First-principles data

DFT-PBEsol run on WSiC2 (11-20) surface (No. 186), film 4.6 angstroms in thickness finished: density of states within about 0.2 eV of the Fermi level = 0.332 states/eV per atom
DFT-PBEsol run on Ta2NbSi6 (001) surface (No. 21), film 13.2 angstroms in thickness finished: density of states within about 0.2 eV of the Fermi level = 0.674 states/eV per atom